formula  space group  system  method  bulk resistivity at room temperature [micro-ohm cm]
SrCa2Ga  P4mm  -  DFT-PBEsol  34.4
IrPt3  #221  on the lattice of IrRh3  DFT-r2SCAN  6.0
CaRhGe3  #107  -  DFT-PBEsol  29.0
Ta2VSi6  #21  -  DFT-r2SCAN  36.0
BaAgSiGe2  #107  -  DFT-PBEsol  16.4
MgTiIrPt  #119  -  DFT-PBEsol  10.3
CuGaAl  P4/nmm  -  DFT-PBEsol  5.8
ZrNbGaC  #186  -  DFT-r2SCAN  25.2